Calculated properties

formula & system & functional & remark & result \\
\hline
initially bare monoclinic HfO2(-111), after adding 10.7 HF per nm² & one impact of a neutral 25 eV Ar atom, θ = 0°, impact point 0.1 Å from the uppermost Hf atom, impact parameters 1.08 Å and 1.79 Å to two F atoms at +1.5 Å and +0.9 Å relative to the top, Ts = 0 K & r2SCAN molecular dynamics & one trajectory, not a mean & Ar projectile depth at deepest penetration (from the topmost host atom, positive downward) -1.68 angstrom; distance of closest approach between the projectile and any F atom 1.72 angstrom; distance of closest approach between the projectile and any H atom 3.16 angstrom; distance of closest approach between the projectile and any Hf atom 1.78 angstrom \\
reconstructed a-SiO2 surface with F & one impact of a neutral 50 eV Ar atom, incident at 30° from the normal, on a line that passes 1.22 Å from F at the top and 0.88 Å from O 3.1 Å below the top, slab at 0 K & r2SCAN molecular dynamics & one trajectory, not a mean; a learned potential made the glass & Ar projectile depth at deepest penetration (from the topmost host atom, positive downward) 2.38 angstrom; distance of closest approach between the projectile and any F atom 1.59 angstrom; distance of closest approach between the projectile and any O atom 1.78 angstrom; distance of closest approach between the projectile and any Si atom 1.65 angstrom; max. recoil KE of any O slab atom 5.84 eV; max. recoil KE of any Si slab atom 6.44 eV \\